amorphous form of InGaZnO4, O atom (bonded to 1 In, 1 Ga and 1 Zn; 3.91 Å from the defect) at interstitial H (charge -1; as a hydroxyl; nearest metals Zn at 2.2 Å, Ga at 2.4 Å, Ga at 2.6 Å, In at 2.7 Å and Ga at 3.1 Å) | DFT (r2SCAN) (remark: such values missed their lab check; a learned potential made the glass; the structure isn't a minimum in HSE06; metals trap two of the electrons, and in HSE06 such forms are almost never as stable as charge +1; includes a lasting rearrangement of the glass) | ¹⁷O QCC (C_Q): 4.26 MHz | asymmetry parameter η of the electric field gradient tensor: 0.81